DFT results

AuPtPdNi (No. 99) was studied in r2SCAN, where its ε″ (interband, 3 eV) equals 11 and its ε″ (interband, 5 eV) equals 4.6.
Sr4AuBi2 (R-3m) was studied in r²SCAN+rVV10, where its ε″ (interband, 0.5 eV) equals 9.2, its ε″ (interband, 0.75 eV) equals 12, its ε″ (interband, 1 eV) equals 8.9, its ε″ (interband, 1.25 eV) equals 3.1, its ε″ (interband, 1.5 eV) equals 4.1 and its ε″ (interband, 2 eV) equals 6.2.